Simulation summary

formula  space group  system  functional  result  experiment
cubic HgTe  F-43m  at 4 GPa  PBEsol  bulk modulus 62 GPa  HgTe (zincblende, F-43m) at ambient pressure: bulk modulus 43 GPa
Hf<sub>2</sub>ZrVN<sub>4</sub>  Pmm2  at the lattice parameters of Hf<sub>2</sub>ZrTaN<sub>4</sub>  r2SCAN  room-temperature resistivity 87.5 μΩ·cm  -